Simulation summary

[AM05] InGa2NAs2 (space group Imm2, orthorhombic) (remark: doubtful: it includes the strain energy of another functional's geometry): ΔH_f = -0.1 eV/atom
[r2SCAN meta-GGA] CaNiGa4 (space group Pmma): ΔH_f = -0.4 eV/atom
[r²SCAN+D4] CaSb (space group P63/mmc): ΔH_f = -1.1 eV/atom
[PET-OMat-S (machine-learned potential)] CeAgSi2 (space group Cmcm, orthorhombic): ΔH_f = -0.5 eV/atom